rev-vdW-DF2 on r2SCAN+rVV10 geometries run on hydrogenated amorphous silicon carbonitride (SiCN:H) with 39% H (modelled as Si36N22C28H54), reaction Si-C + NH3 → Si-NH2 + H-C of one molecule with one Si-C bond, at one 1.92 Å bond picked for a low transition state, with the attacked Si bonded to 2 N and 2 C, and the leaving C to 1 H and 3 Si at angles of 93°, 102° and 146° to the bond (remark: barely checked against measurements; the glass is a bond-switching model; probably about 0.2 eV too low, to judge by coupled cluster on molecules) finished: TS energy (relative to the isolated molecule and bare glass) = 0.87 eV, barrier height from the molecule's lowest-energy configuration adjacent to the bond = 1.32 eV
DFT-r2SCAN run on Nb adatom on NbSi₂(112̄0) (C40 structure, Nb/Si termination), most stable termination, unreconstructed (remark: this method missed its lab check on pure metals' adatoms; a lower path may exist; may not be converged with the cell's size; uses lower magnetic states in which it wasn't relaxed; this ideal face wouldn't be stable in equilibrium) finished: barrier height for migration along the [001] direction = 3.33 eV, Q_∥ (E_f + E_m) for diffusion parallel to [001], stoichiometric crystal at 300 °C = 4.58 eV, diffusion barrier along [001] measured from the lowest-energy metastable state on the pathway = 1.94 eV
DFT-r2SCAN run on amorphous InGaZnO_x (In/Ga/Zn molar ratio 2/1/1), O atom (bonded to 3 In and 1 Ga; 3.57 Å from the defect) at interstitial H (charge -1; as a hydroxyl; nearest metals Ga at 2.5 Å, Ga at 2.6 Å, In at 2.8 Å, Ga at 3.1 Å and Ga at 3.1 Å) (remark: not checked against measurements; a learned potential made the glass; it may ionize in a larger cell; metals trap two of the electrons, and in HSE06 such forms are almost never as stable as charge +1; includes a lasting rearrangement of the glass; without the cell's charged background, about 0.2 eV higher per unit of positive charge; with the core hole its sign may differ) finished: initial-state O 1s core-level shift (CLS) from the mean O binding energy in the defect-free film = 0.24 eV, initial-state O 1s core-level binding energy shift relative to the same atom in the defect-free structure = 0.07 eV
transition-state theory on r2SCAN+rVV10 run on bare Ru(0001), reaction Ru(dmbd)(CO)3 → Ru(dmbd)(CO)2* + CO* (Ru(dmbd)(CO)3 = tricarbonyl(2,3-dimethylbutadiene)ruthenium) at a full inhibitor layer of bis(dimethylamino)dimethylsilane (bound by SiMe2(NMe2)2 → SiC6H17N2* + ½ H2; 1.9 per nm²), less one molecule per cell,, 1.57 nm² cell, gas at 10 Pa (remark: not checked against measurements; with estimated vibrations) finished: Arrhenius activation energy E_a with the adsorbed state as initial state, T = 250 °C = 0.26 eV, log10 of the attempt frequency for reaction from the adsorbed state in s⁻¹ at 250 °C = 13.1, log10(k/s⁻¹) from the adsorbed state at 250 °C = 10.6, common logarithm of the rate coefficient for the reverse process (per second) at 250 °C = 10.6, log10(r_fwd / s⁻¹) per site at 250 °C, reverse reaction neglected = 4.1
DFT-HSE06 run on boron nitride (F4̄3m), Cl interstitial migration, path: the lowest for long-range travel, charge +1 (remark: not checked against measurements) finished: activation energy for migration = 2.88 eV, activation volume for migration (positive when the barrier increases with pressure) = -1.4 Å^3, biaxial strain sensitivity of the activation energy for migration, (001) plane, tension positive, signed minimum over orientations = -53 meV/%, biaxial strain sensitivity of the activation energy for migration, (001) plane, tension positive, signed maximum over orientations = 123 meV/%, smallest signed change in migration barrier per unit tensile strain over all orientations, uniaxial stress along [110] = -122 meV/%, maximum strain derivative of the migration barrier over orientations, uniaxial stress along [110] (tensile strain positive) = 206 meV/%
rev-vdW-DF2 run on CH₂CCH on Si-terminated hexagonal MoSi₂(101̄1) finished: shortest C–Si bond length between adsorbate and surface = 1.87 Å, shortest C–Mo bond length between adsorbate and surface = 2.40 Å, r_max(C–H), adsorbate-internal bonds = 1.10 Å, max. C-C bond length (adsorbate) = 1.49 Å
HSE06 on r2SCAN geometries run on amorphous InGaZnO4, Ga atom (bonded to 4 O; 3.89 Å from the defect) at an O vacancy (charge 0; the missing O was bonded to 2 In and 1 Ga; nearest metals In at 1.9 Å, In at 1.9 Å, Ga at 3.0 Å, In at 3.1 Å and Ga at 3.5 Å) (remark: such values missed their lab check; a learned potential made the glass) finished: C_Q(⁷¹Ga) = 15.8 MHz
r2SCAN on r2SCAN+rVV10 geometries run on bare Mo(110), C atom (in CH3Al; bonded to 3 H and Al) of reacted AlHMe2 (split into CH3Al (on Mo), H (on Mo) and CH3 (on Mo)), coverage 0.89 per nm² (remark: other products may be lower) finished: Q_Bader of C (ground state) = -0.76 e
r2SCAN-D4//ωB97X-D3(BJ) run on gas-phase ion-pair formation e⁻ + Ni(MeCp)2 → Ni(MeCp)⁺ + MeCp⁻ + e⁻ (remark: not checked against measurements; a ground state's spin is unsure) finished: 0 K thermochemical threshold energy = 8.66 eV
B2GP-PLYP-D3(BJ)//ωB97X-D3(BJ) run on gas-phase dissociative electron attachment e⁻ + Cu(PMe3) → Cu⁻ + PMe3 (remark: not checked against measurements) finished: 0 K thermochemical threshold energy = -0.17 eV
r2SCAN+rVV10 run on initially clean bixbyite In₂O₃(111) with 13.5 adsorbed H atoms per nm², in-plane supercell area: 1.78 nm2 (remark: a rebuilt layer, which a real surface needn't reach; electrons probably enter the slab's conduction band, so it's sensitive to the cell and method) finished: mean Bader charge before the modification, lifted surface In bonded to 3 H of the added atoms = 1.90 e, mean Bader charge of lifted surface In bonded to 3 H from the added atoms, after modification = 0.99 e
DFT (LDA) run on t-Hf₀.₅Zr₀.₅O₂:La (P42/nmc) with 18.8% La on the cation sublattice and 4.69% charge-compensating V_O on the O sublattice, σ = 0, single SQS configuration, Hf₁₃Zr₁₃La₆O₆₁ (remark: the same calculation in r2SCAN+rVV10 missed its lab check; the polar phase is strongly distorted; the tetragonal cell is distorted, and is tetragonal only on average; nearer to cubic than to tetragonal) finished: ΔE relative to the polar Pca2_1 phase = -79.9 meV per formula unit
DFT (LDA) run on antipolar orthorhombic (Pbca) Hf0.5Zr0.5O2 with Gd on 6.25% of the cation sites and compensating vacancies on 1.56% of the O sites, clamped to the polar phase's (001) plane at -3% biaxial strain, in its own lowest orientation, one quasi-random Hf15Zr15Gd2O63 cell (remark: not checked against measurements; 4f levels left out) finished: calculated band gap E_g (counting any defect levels) = 3.45 eV
PBEsol on rescaled r2SCAN geometries (VASP) run on BP (F-43m), In on B's site at the coherent twin boundary on (111), a rotation twin, charge 0 (remark: not checked against measurements) finished: segregation energy at the site closest to the fault plane (negative = bound) = -0.181 eV
RPBE//r2SCAN+rVV10 run on AlN(101̄0) passivated with OH on Al and H on N, one on each top-layer atom, reaction O-H* + Hf(NMe2)4 → O-Hf(NMe2)3* + HNMe2 (first ligand exchange), 0.93 nm² simulation cell (remark: not checked against measurements) finished: adsorption energy of the reactant before it reacts (negative values mean binding) = 0.99 eV, reaction energy from separated reactants to separated products = -0.44 eV, reaction energy from separated reactants to separated products, best site found = -0.29 eV, E_rxn with the gaseous product still adsorbed, relative to the separated reactants = -0.25 eV, desorption energy of the volatile product = -0.20 eV
harmonic transition-state theory on rev-vdW-DF2 run on surface decomposition of Al(CH₃)BrCl* to Al(CH₃)Cl* + Br* on the Al termination of Al₃Ta(110) (remark: this method missed its lab check on barriers) finished: log10(k_1/s⁻¹), forward step, T = 200 °C = 8.3, log10(k_1/s⁻¹), forward step, T = 300 °C = 9.1, log10(k_1/s⁻¹), forward step, T = 400 °C = 9.6, base-10 logarithm of the per-site reverse rate constant in s⁻¹ at 300 °C and unit coverages = 11.9, base-10 logarithm of the reactive sticking coefficient at 300 °C = 0.0